Crystal  Space group  System  Functional  ρ_calc [g cm⁻³]  Atomization energy per atom [eV per atom]  Density of states at the Fermi energy [per eV per atom]
orthorhombic Al₅BiP₄  Pmm2  nonmagnetic calculation  r²SCAN+rVV10  3.58  4.06  0.111